First-principles data

We ran PBEsol on Ba2TiVS6 (P-3m1) (+0.75% uniaxial strain along [11-20]) and found that its average volume per atom is 21.5 Å³ per atom.